Calculated properties

[r²SCAN] amorphous In-Ga oxide (In:Ga = 1:2), O atom (bonded to 2 In and 2 Ga; 3.96 Å from the defect) at an O vacancy holding one H (charge -1; as H on metal; the missing O was bonded to 1 In and 2 Ga; nearest metals Ga at 1.6 Å, In at 1.7 Å, Ga at 2.1 Å, Ga at 3.2 Å and Ga at 3.8 Å) (remark: not checked against measurements; a learned potential made the glass; metals trap two of the electrons, and in HSE06 such forms are almost never as stable as charge +1; without the cell's charged background, about 0.2 eV higher per unit of positive charge; with the core hole its sign may differ): initial-state O 1s binding-energy shift (relative to its element's mean in the defect-free film) = -0.47 eV, initial-state O 1s binding-energy shift (relative to the same atom without the defect) = -0.11 eV